formula, space group, case, theory, remark, electron affinity χ [eV], lab value
In3Ga2P3As2, Imm2, "(010) surface, 8.1 Å film", PBE0, -, 3.4, -
LiAgCl2, R-3m, "(11-20) surface, 3.7 Å film", PBE0@PBE, -, 2.5, -
BiSb3Se3Te3, "Pm, monoclinic", "2D sheet, thickness of 3 layers", revPBE+D3(BJ), doubtful, 4.2, -
Bi3SbTe6, "Pm, monoclinic", "2D sheet, 1 layer thick", r²SCAN+rVV10, doubtful, 4.3, -
(11-20) delafossite AlAgO2 surface, "R-3m, rhombohedral", 8.6 Å thick film, HSE06@PBE, -, 3.4, -
(11-20) YNaAsBr surface, "R3m, rhombohedral", 12.4 Å thick film, DFT (LDA), -, 2.9, -
(001) ordered Sn0.5Ge0.25Si0.25 surface, "C2/m, monoclinic", "hydrogen-terminated film, 22.5 Å thick", DFT-PBE, -, 4.3, -
α-quartz GeO2, P3221, "(0001) surface, 11.4 Å film", PBE+D3(BJ), -, 5.1, -
(110) rock-salt LiCl surface, -, 20.0 Å thick film, DFT-PBE, -, 1.6, -
silver sulfide (Ag2S), "Cmcm, orthorhombic", "(100)-oriented surface, 7.0 Å thick film", DFT (r2SCAN), -, 4.0, Ag2S (P21/c): electron affinity = 3.66 eV
(100) GaIn4P2As3 surface, "Imm2, orthorhombic", 6.4 Å thick film, DFT-PBE, -, 4.5, -
BiBr3, C2/m, "sheet, 2 layers", PBE+D3(BJ), -, 4.2, -
(11-20) ordered Cd0.5Hg0.5S surface, "R3m, rhombohedral", 6.2 Å thick film, DFT-PBE, -, 4.3, -
MoSSe, "Cm, monoclinic", "2D sheet, 1 layer thick", DFT (LDA), doubtful, 4.0, -
(11-20) BeGeAs2 surface, "P3m1, trigonal", 9.5 Å thick film, DFT-PBEsol, -, 4.7, -
orthorhombic tridymite (SiO2), "C2221, orthorhombic", "(110)-oriented surface, 13.2 Å thick film", DFT-PBE, -, 4.9, SiO2 (amorphous): electron affinity = 0.9 eV (298 K)